| formula | system | method | remark | result |
|---|---|---|---|---|
| CH3O* → HCHO* + H* on N/Ti-terminated TiN(100) | - | harmonic transition-state theory on optB88-vdW//rev-vdW-DF2 | the same calculation in rev-vdW-DF2 missed its lab check on barriers | decadic logarithm of the forward rate coefficient in s⁻¹ at 200 °C -6.2; decadic logarithm of the forward rate coefficient in s⁻¹ at 300 °C -3.2; decadic logarithm of the forward rate coefficient in s⁻¹ at 400 °C -1.0; log₁₀(k_−1/s⁻¹), reverse step, per site with θ = 1 for each reacting adsorbate, T = 300 °C 7.4 |
| the reaction SiCl3CH3* → SiCl2CH3* + Cl* on Co/Si-terminated CoSi(100) | - | harmonic transition-state theory on RPBE//rev-vdW-DF2 | an adsorbed state has a lower form, perhaps behind a barrier; DFT didn't follow the whole path; the reactant is unbound in this method, so this means little | decadic logarithm of the forward rate coefficient in s⁻¹ at 200 °C 6.3; decadic logarithm of the forward rate coefficient in s⁻¹ at 300 °C 7.4; decadic logarithm of the forward rate coefficient in s⁻¹ at 400 °C 8.1 |
| surface step TiI4* + AlI3* → AlI4* + TiI3* on the aluminum-terminated (110) face of Al3Ti | - | harmonic transition-state theory on optB88-vdW//rev-vdW-DF2 | the same calculation in rev-vdW-DF2 missed its lab check on barriers; the program warned about an electronic state; close to its periodic image, so may depend on the cell's size; only an estimate, as no saddle converged; further bonds break past the saddle | log₁₀(k1/s⁻¹), forward step, per site with θ = 1 for each adsorbed reactant, T = 200 °C -1.6; log₁₀(k1/s⁻¹), forward step, per site with θ = 1 for each adsorbed reactant, T = 300 °C 1.0; log₁₀(k1/s⁻¹), forward step, per site with θ = 1 for each adsorbed reactant, T = 400 °C 2.9 |
| reaction MoH2(EtCp)2* + O* → MoH2(cyclo[C(CH2CH2)CHCHCHCH])(EtCp)* + OH* on Mo(110) | - | harmonic transition-state theory on rev-vdW-DF2 | this method missed its lab check on barriers | log₁₀(k1/s⁻¹), forward step, per site with θ = 1 for each adsorbed reactant, T = 200 °C -10.1; log₁₀(k1/s⁻¹), forward step, per site with θ = 1 for each adsorbed reactant, T = 300 °C -6.2; log₁₀(k1/s⁻¹), forward step, per site with θ = 1 for each adsorbed reactant, T = 400 °C -3.4; log₁₀(k_−1/s⁻¹), reverse step, per site with θ = 1 for each reacting adsorbate, T = 300 °C -0.1 |
| elementary step CH3N(CH3)CHCHN(CH3)CH3* + O* → CH3N(CH3)CHCN(CH3)CH3* + OH* on Co(0001) | - | harmonic transition-state theory on rev-vdW-DF2 | this method missed its lab check on barriers | log₁₀(k1/s⁻¹), forward step, per site with θ = 1 for each adsorbed reactant, T = 200 °C 4.2; log₁₀(k1/s⁻¹), forward step, per site with θ = 1 for each adsorbed reactant, T = 300 °C 5.8; log₁₀(k1/s⁻¹), forward step, per site with θ = 1 for each adsorbed reactant, T = 400 °C 6.9; log₁₀(k_−1/s⁻¹), reverse step, per site with θ = 1 for each reacting adsorbate, T = 300 °C 5.1 |
| the reaction chain-C6* → 2 CCC* on Al-terminated θ-CuAl2(001) | chain-C6: a chain of bare carbon atoms | harmonic transition-state theory on RPBE//rev-vdW-DF2 | a much lower path may exist | decadic logarithm of the forward rate coefficient in s⁻¹ at 200 °C -6.8; decadic logarithm of the forward rate coefficient in s⁻¹ at 300 °C -3.5; decadic logarithm of the forward rate coefficient in s⁻¹ at 400 °C -1.1 |
| the reaction SiH2I* → SiH2* + I* on Mo/Si-terminated tetragonal MoSi2(110) | - | harmonic transition-state theory on RPBE//rev-vdW-DF2 | - | decadic logarithm of the forward rate coefficient in s⁻¹ at 200 °C 10.0; decadic logarithm of the forward rate coefficient in s⁻¹ at 300 °C 10.6; decadic logarithm of the forward rate coefficient in s⁻¹ at 400 °C 10.9; log₁₀(k_−1/s⁻¹), reverse step, per site with θ = 1 for each reacting adsorbate, T = 300 °C 7.5 |
| the reaction Ru(tmm)(CO)3* → Ru(tmm)(CO)2* + CO* on Ru(0001) precovered with 7.5 NH per nm² | 1.59 nm² cell, tmm: trimethylenemethane | harmonic transition-state theory on rev-vdW-DF2 | this method missed its lab check on clean surfaces' barriers; the barrier may be too high, as the path starts above the reactants' lowest state; an earlier saddle may be higher; may be too fast, as any rise to the separated fragments isn't counted | decadic logarithm of the forward rate coefficient in s⁻¹ at 200 °C 6.9; decadic logarithm of the forward rate coefficient in s⁻¹ at 300 °C 8.1; decadic logarithm of the forward rate coefficient in s⁻¹ at 400 °C 9.0; log10(sr) at 300 °C, with sr the reactive sticking coefficient without blocking by the layer 0.0 |
| splitting of chemisorbed W(CH3)6 into adsorbed W(CH2)(CH3)5 and a hydrogen adatom on Si-terminated WSi2(112) with the tetragonal structure | - | harmonic transition-state theory on optB88-vdW//rev-vdW-DF2 | the same calculation in rev-vdW-DF2 missed its lab check on barriers; only an estimate, as no saddle converged | decadic logarithm of the forward rate coefficient in s⁻¹ at 200 °C 5.5; decadic logarithm of the forward rate coefficient in s⁻¹ at 300 °C 6.5; decadic logarithm of the forward rate coefficient in s⁻¹ at 400 °C 7.2; log₁₀(k_−1/s⁻¹), reverse step, per site with θ = 1 for each reacting adsorbate, T = 300 °C -2.8; log10 of the reaction probability per incident gas molecule at 300 °C -4.0 |
| AlHF(a) → AlH(a) + F(a) on the Al-terminated (100) face of RuAl | - | harmonic transition-state theory on RPBE//rev-vdW-DF2 | - | decadic logarithm of the forward rate coefficient in s⁻¹ at 200 °C 7.4; decadic logarithm of the forward rate coefficient in s⁻¹ at 300 °C 8.4; decadic logarithm of the forward rate coefficient in s⁻¹ at 400 °C 9.1; log₁₀(k_−1/s⁻¹), reverse step, per site with θ = 1 for each reacting adsorbate, T = 300 °C 8.8 |
| bond scission of adsorbed SiClN(CH3)2 that gives N(CH3)2* and SiCl* on the Si-terminated (110) surface of Mo3Si | - | harmonic transition-state theory on optB88-vdW//rev-vdW-DF2 | the same calculation in rev-vdW-DF2 missed its lab check on barriers | decadic logarithm of the forward rate coefficient in s⁻¹ at 200 °C 5.4; decadic logarithm of the forward rate coefficient in s⁻¹ at 300 °C 6.8; decadic logarithm of the forward rate coefficient in s⁻¹ at 400 °C 7.7; log₁₀(k_−1/s⁻¹), reverse step, per site with θ = 1 for each reacting adsorbate, T = 300 °C 9.3 |
| the reaction Al(CH2CHCH2)Cl2* → Al(CH2CHCH2)Cl* + Cl* on Al/Ni-terminated NiAl(110) | - | harmonic transition-state theory on RPBE//rev-vdW-DF2 | - | decadic logarithm of the forward rate coefficient in s⁻¹ at 200 °C 9.8; decadic logarithm of the forward rate coefficient in s⁻¹ at 300 °C 10.4; decadic logarithm of the forward rate coefficient in s⁻¹ at 400 °C 10.9; log₁₀(k_−1/s⁻¹), reverse step, per site with θ = 1 for each reacting adsorbate, T = 300 °C 13.0; log10 of the reaction probability per incident gas molecule at 300 °C -3.2 |